triclinic C18H20N4 (space group P-1); r²SCAN+rVV10 shifted to the HSE06 gap; refractive index at 589 nm in a direction 50° from the b axis 1.54; refractive index at 589 nm in a direction 43° from the a axis 1.81; index of refraction at 589 nm for light polarized 37° from the c-axis 2.02
trigonal KAlVCl6 (space group P-31c); r²SCAN+U+rVV10 shifted to the HSE06 gap; refractive index perpendicular to the c axis at 589 nm 1.74; refractive index for 589 nm light polarised parallel to the c-axis 1.70
monoclinic Bi3AsS6 (space group P21/m); r²SCAN+rVV10 shifted to the HSE06 gap; index of refraction at 589 nm for light polarized 4° from the c-axis 3.59; refractive index nearly perpendicular to (100) at a wavelength of 589 nm 3.97; nb(589 nm) 4.36
orthorhombic Mn2Fe5Si8O24 (space group Pnnm); r²SCAN+U shifted to the HSE06 gap; index of refraction for a-polarized light (589 nm) 1.82; nb(589 nm) 1.76; refractive index for 589 nm light polarised parallel to the c-axis 1.91
monoclinic NaBaNbSe4 (space group P21/m); r²SCAN+rVV10 shifted to the HSE06 gap; refractive index at 589 nm in a direction 27° from the a axis 2.72; nb(589 nm) 2.85; index of refraction at 589 nm for light polarized 45° from the c-axis 2.87
orthorhombic Ba2GeS3F2 (space group Pnma); r²SCAN shifted to the HSE06 gap; index of refraction for a-polarized light (589 nm) 2.13; nb(589 nm) 2.14; refractive index for 589 nm light polarised parallel to the c-axis 2.04
rhombohedral Rb3Ce3ZrS8 (space group R-3m); r²SCAN+rVV10 shifted to the HSE06 gap; refractive index perpendicular to the c axis at 589 nm 2.17; refractive index for 589 nm light polarised parallel to the c-axis 1.99
tetragonal CsTl(SeH)2 (space group I4/m); r²SCAN+rVV10 shifted to the HSE06 gap; refractive index perpendicular to the c axis at 589 nm 2.51; refractive index for 589 nm light polarised parallel to the c-axis 2.41
monoclinic niobium trisulfide (space group P21/c); r²SCAN+rVV10 shifted to the HSE06 gap; refractive index for 589 nm light polarised parallel to the c-axis 2.99; nb(589 nm) 3.14; index of refraction for a-polarized light (589 nm) 4.09
monoclinic C10H14GeN6O4 (space group C2/c); r²SCAN+rVV10 shifted to the HSE06 gap; nb(589 nm) 1.66; refractive index for 589 nm light polarised parallel to the c-axis 1.73; index of refraction for a-polarized light (589 nm) 1.94
Al4GeO8 (space group C2/m); r²SCAN shifted to the HSE06 gap; refractive index nearly perpendicular to (100) at a wavelength of 589 nm 1.70; index of refraction at 589 nm for light polarized 7° from the c-axis 1.71; nb(589 nm) 1.73
monoclinic Cu2CdGeTeS3 (space group Cm); r²SCAN shifted to the HSE06 gap; nb(589 nm) 3.10; index of refraction for a-polarized light (589 nm) 3.24; refractive index along c* at a wavelength of 589 nm 3.42
monoclinic CaV(AsO4)2 (space group C2/m); r²SCAN+U shifted to the HSE06 gap; nb(589 nm) 1.91; index of refraction at 589 nm for light polarized 16° from the c-axis 1.93; refractive index at 589 nm in a direction 19° from the a axis 2.03
trigonal Cs3KRu2O8 (space group P-3m1); r²SCAN shifted to the HSE06 gap; refractive index perpendicular to the c axis at 589 nm 1.90; refractive index for 589 nm light polarised parallel to the c-axis 1.95
trigonal BaRhPuO6 (space group P-31c); r²SCAN shifted to the HSE06 gap; refractive index perpendicular to the c axis at 589 nm 2.73; refractive index for 589 nm light polarised parallel to the c-axis 2.31
tetragonal Ta2NbO6 (space group P42/mnm); r²SCAN shifted to the HSE06 gap; refractive index perpendicular to the c axis at 589 nm 1.45; refractive index for 589 nm light polarised parallel to the c-axis 5.89
triclinic C9H10N4S2 (space group P-1); r²SCAN+rVV10 shifted to the HSE06 gap; refractive index at 589 nm in a direction 34° from the a axis 1.77; refractive index at 589 nm in a direction 55° from the b axis 1.87; refractive index at 589 nm in a direction 35° from the b axis 1.97
monoclinic PbV(PO4)2 (space group C2/m); r²SCAN+U shifted to the HSE06 gap; nb(589 nm) 1.92; index of refraction at 589 nm for light polarized 20° from the c-axis 1.95; refractive index at 589 nm in a direction 24° from the a axis 2.09
orthorhombic NaAgZnF4 (space group Imma); r²SCAN shifted to the HSE06 gap; index of refraction for a-polarized light (589 nm) 1.53; nb(589 nm) 1.51; refractive index for 589 nm light polarised parallel to the c-axis 1.53
orthorhombic Mg14CrVO16 (space group Pmmm); r²SCAN+U shifted to the HSE06 gap; index of refraction for a-polarized light (589 nm) 1.78; nb(589 nm) 1.74; refractive index for 589 nm light polarised parallel to the c-axis 1.78
triclinic C12H15N5O8 (space group P-1); r²SCAN+rVV10 shifted to the HSE06 gap; refractive index at 589 nm in a direction 40° from the a axis 1.49; index of refraction at 589 nm for light polarized 36° from the c-axis 1.78; refractive index at 589 nm in a direction 40° from the b axis 2.00
hexagonal zinc polonide (space group P63mc); r²SCAN+rVV10 shifted to the HSE06 gap; refractive index perpendicular to the c axis at 589 nm 3.42; refractive index for 589 nm light polarised parallel to the c-axis 3.39
trigonal PbVTeO6 (space group P-31c); r²SCAN shifted to the HSE06 gap; refractive index perpendicular to the c axis at 589 nm 2.22; refractive index for 589 nm light polarised parallel to the c-axis 2.14
K4SmHo3Se8 (space group R-3m); r²SCAN+rVV10 shifted to the HSE06 gap; refractive index perpendicular to the c axis at 589 nm 2.49; refractive index for 589 nm light polarised parallel to the c-axis 2.31